Compound & Symmetry & Functional & Result \\
\hline
CsHHfF6 & P1 & hybrid DFT (HSE06) & min. optical phonon freq. at Γ (imag. as negative) 24.23 1/cm \\
Mg4SbPN6 & #8 & RS-DDH & theoretical bandgap energy 4.04 eV \\